{"compound": "Mn8Te3Se5", "space_group": "Cm, #8", "system": "with the lattice vectors of Zn8Te3Se5", "method": "DFT (LDA)", "net magnetic moment [μB/atom]": 1.90}